Simulation summary

the reaction Ti(CH3NCH2)(N(CH3)2)Cl2* → Ti(N(CH3)2)Cl2* + CH3NCH2* on Si-terminated C54-TiSi2(111) by r²SCAN+rVV10//rev-vdW-DF2 (remark: the same calculation in rev-vdW-DF2 missed its lab check; only an estimate, as no saddle converged) → activation barrier relative to the adsorbed reactant 0.89 eV
CH<sub>2</sub>NH* → CHNH* + H* on Cu(111) by rev-vdW-DF2 (remark: this method missed its lab check) → activation barrier relative to the adsorbed reactant 1.15 eV, saddle-point energy with respect to the gaseous reactant 0.40 eV
surface reaction Al(Me-amd)Cl(ads) → AlCl(ads) + Me-amd(ads) on CoAl(110) with mixed Al/Co termination, Me-amd: N,N'-dimethylacetamidinate by optB88-vdW//rev-vdW-DF2 (remark: the same calculation in rev-vdW-DF2 missed its lab check) → activation barrier relative to the adsorbed reactant 0.25 eV
the reaction CH3CH2OH* → CH3CH2O* + H* on Rh(111) precovered with 9.9 CO per nm², 1.01 nm² cell by optB88-vdW//rev-vdW-DF2 (remark: the same calculation in rev-vdW-DF2 missed its lab check on clean surfaces' barriers) → activation barrier relative to the adsorbed reactant 1.32 eV, reverse barrier height, E<sub>b</sub>,rev, from products at infinite separation on the surface 0.87 eV, saddle-point energy with respect to the gaseous reactant 0.48 eV, difference in gas-referenced transition-state energy between the covered and clean surfaces (covered − clean) 0.44 eV
SiH<sub>3</sub>CH<sub>2</sub>CHCH<sub>2</sub>* dissociation into CH<sub>2</sub>CHCH<sub>2</sub>* and SiH<sub>3</sub>* on the Ni/Si-terminated NiSi(111) surface by optB88-vdW//rev-vdW-DF2 (remark: the same calculation in rev-vdW-DF2 missed its lab check; a much lower path may exist) → activation barrier relative to the adsorbed reactant 1.57 eV, saddle-point energy with respect to the gaseous reactant -0.19 eV
Cl transfer from adsorbed Al(acac)Cl to the Al/Ir-terminated IrAl(110) surface to leave adsorbed Al(acac), acac: acetylacetonate by RPBE//rev-vdW-DF2 (remark: the top lies below the separated reactants or products) → activation barrier relative to the adsorbed reactant -0.03 eV
MoO<sub>2</sub>Br* → MoOBr* + O* on Mo(111) by r²SCAN+rVV10//rev-vdW-DF2 (remark: the same calculation in rev-vdW-DF2 missed its lab check) → activation barrier relative to the adsorbed reactant 0.97 eV
elementary step *BO → *B + *O on W(110) by optB88-vdW//rev-vdW-DF2 (remark: the same calculation in rev-vdW-DF2 missed its lab check) → activation barrier relative to the adsorbed reactant 1.07 eV
the reaction SiIN(C(CH3)(NCH3))(CH3)* → SiN(C(CH3)(NCH3))(CH3)* + I* on Si-terminated IrSi(011) (axes b < a < c) by RPBE//rev-vdW-DF2 → activation barrier relative to the adsorbed reactant 0.49 eV
CCO* → C2* + O* on Ni(111) by optB88-vdW//rev-vdW-DF2 (remark: the same calculation in rev-vdW-DF2 missed its lab check) → activation barrier relative to the adsorbed reactant 2.36 eV
CHCHC(O)CHC* → CCHC(O)CHC* + H* on Ru(0001) by rev-vdW-DF2 (remark: this method missed its lab check) → activation barrier relative to the adsorbed reactant 0.27 eV
the reaction P2* → 2 P* on Si-terminated TaSi2(10-12) by optB88-vdW//rev-vdW-DF2 (remark: the same calculation in rev-vdW-DF2 missed its lab check; the surface itself rearranges) → activation barrier relative to the adsorbed reactant 0.59 eV
dissociation of SiIOCH(CH<sub>2</sub>N(CH<sub>3</sub>)<sub>2</sub>)(CH<sub>3</sub>)* into dmap* and SiI* on the Si-terminated NiSi<sub>2</sub>(111) surface, dmap: 1-dimethylamino-2-propoxide by rev-vdW-DF2 (remark: this method missed its lab check) → activation barrier relative to the adsorbed reactant 0.25 eV
reaction TiCpNCl2* → TiCpNCl* + Cl* on N/Ti-terminated TiN(100) by r²SCAN+rVV10//rev-vdW-DF2 (remark: the same calculation in rev-vdW-DF2 missed its lab check) → activation barrier relative to the adsorbed reactant 0.55 eV
the reaction cyclo[CCHCHCHCH]* → cyclo[CCCHCHCH]* + H* on Al/Sc-terminated Al3Sc(111) precovered with 13.8 Al per nm², 1.16 nm² cell by optB88-vdW//rev-vdW-DF2 (remark: the same calculation in rev-vdW-DF2 missed its lab check on clean surfaces' barriers) → activation barrier relative to the adsorbed reactant 1.01 eV, difference in gas-referenced transition-state energy between the covered and clean surfaces (covered − clean) 0.27 eV
dissociation of adsorbed SiI<sub>3</sub>OH into SiI<sub>2</sub>OH* and I* on Si-terminated t-WSi<sub>2</sub>(112) (tetragonal) by rev-vdW-DF2 (remark: this method missed its lab check) → activation barrier relative to the adsorbed reactant 0.18 eV, saddle-point energy with respect to the gaseous reactant -0.64 eV